Calculated properties

According to LAK + Landauer transport, the fcc Cu bicrystal boundary of Σ3 asymmetric tilt type, (11-1)∥(-1-15), tilt axis [1-10] (remark: the same calculation in r2SCAN missed its lab check; a lower structure may exist) has a resistance-area product of 0.122 fΩ m², an electron reflection coefficient R (mean), (11-1) side incidence of 11.6 %, an electron reflection coefficient R (mean), (-1-15) side incidence of 12.5 % and an areal Landauer conductance of 0.9865 ×10¹⁵ S/m². At the scalar-relativistic r2SCAN level, an isolated neutral Te–Xe atom pair (most stable electronic state found, plus sign indicates excess positive charge on the Xe side) shows a dipole moment at a separation of 3.75 Å of 0.53 D. According to DFT (r2SCAN), a Zn atom (bonded to 4 O; 3.44 Å from the defect) at an O vacancy holding one H (charge -1; as H on metal; the missing O was bonded to 1 In, 1 Ga and 2 Zn; nearest metals Zn at 2.0 Å, In at 2.1 Å, Zn at 2.3 Å, Ga at 2.4 Å and Zn at 2.9 Å) in amorphous mixed oxide of indium, gallium and zinc in the atomic proportions 5:1:6 (remark: not checked against measurements; a learned potential made the glass; it may ionize in a larger cell; metals trap two of the electrons, and in HSE06 such forms are almost never as stable as charge +1; without the cell's charged background, about 0.2 eV higher per unit of positive charge; with the core hole its sign may differ) has a Zn 1s binding energy shift in the initial-state approximation, relative to the Zn mean in the pristine film of 0.02 eV and an initial-state Zn 1s core-level shift (CLS) from the same atom's binding energy in the pristine structure of 0.14 eV. At the RPBE//rev-vdW-DF2 level, *CH2CHCHCHO + *O → *CH2CHCHCO + *OH on Rh(111) (remark: not checked against measurements) shows a surface reaction energy ΔE, each adsorbate in its own cell of 0.06 eV. At the PBE0-D3(BJ)//ωB97X-D3(BJ) level, the gas-phase dissociative electron attachment e⁻ + Se(NH2)(OiPr) → Se(OiPr)⁻ + NH2 (remark: not checked against measurements) shows a thermochemical threshold at 0 K of 0.78 eV. At the DFT (r2SCAN) level, an O atom (bonded to 3 In and 1 Zn; 3.09 Å from the defect) at interstitial H (charge -1; as a hydroxyl; nearest metals In at 2.6 Å, Ga at 2.7 Å, In at 2.7 Å, In at 2.7 Å and In at 2.8 Å) in amorphous mixed oxide of indium, gallium and zinc in the atomic proportions 10:1:1 (remark: not checked against measurements; a learned potential made the glass; it may ionize in a larger cell; metals trap two of the electrons, and in HSE06 such forms are almost never as stable as charge +1; without the cell's charged background, about 0.2 eV higher per unit of positive charge; with the core hole its sign may differ) shows an O 1s binding energy shift in the initial-state approximation, relative to the O mean in the pristine film of -0.17 eV and an initial-state O 1s core-level shift (CLS) from the same atom's binding energy in the pristine structure of -0.07 eV. According to rev-vdW-DF2 with HSE06 band edges, boron incorporated on the gallium sublattice (B_Ga) in GaAs (μ_i = μ_i(pure element) for every species) (remark: not checked against measurements) has a defect formation energy at mid-gap of 1.34 eV and an energetically most favorable charge state, Fermi level halfway between VBM and CBM of 0.00 e. According to r2SCAN+rVV10, HfCl4 adsorbed on a full inhibitor layer of butylphosphonic acid (bound by BuPO3H2 + OH* → PC4H10O3* + H2O; 3.4 per nm²), less one molecule per cell, on a-SiO2 (4.1 OH/nm²) (1.45 nm² of surface per supercell) (remark: not checked against measurements; one patch of a glass that a learned potential made; the slab has a lower form) has a molecular E_ads, negative for exothermic adsorption of -2.31 eV. When RhAl (Pm-3m) is measured, a = 2.99 Å (CsCl type). At the RPBE level, RhAl (space group Pm-3m) shows an a of 3.019 Å. At the r2SCAN+rVV10 level, a ferroelectric Pca2_1 Hf0.5Zr0.5O2(001) film sandwiched between Mo(110) electrodes under short-circuit conditions (8 cation planes thick, ordered alloy, bcc Mo strained to fit the film, abrupt single-domain model, polarization counted from cubic fluorite, with 1/2 O removed and 1/2 N added for each outermost cation at its top interface, polarized toward the top interface, at the interface that the polarization points away from) (remark: not checked against measurements) shows a Zr(film)–Mo(electrode) contacts per unit interface area of 13.9 per nm², a length of the shortest contact between zirconium in the film and molybdenum in the electrode of 2.94 Å and an avg. contact length, film Zr to electrode Mo of 3.41 Å. According to ωB97X-D3(BJ), gaseous NiH (name: nickel monohydride) has a Ni–H distance of 1.482 Å. At the scalar-relativistic Hartree-Fock level, an isolated neutral Mg–Ag atom pair (lowest state found, impact parameter b = 0, vs. E_cm) (remark: not checked against measurements) shows a closest-approach distance at 1 eV of 2.110 Å, a closest-approach distance at 3 eV of 1.856 Å, a closest-approach distance at 10 eV of 1.545 Å, a closest-approach distance at 30 eV of 1.274 Å, a closest-approach distance at 100 eV of 1.000 Å and a closest-approach distance at 300 eV of 0.749 Å.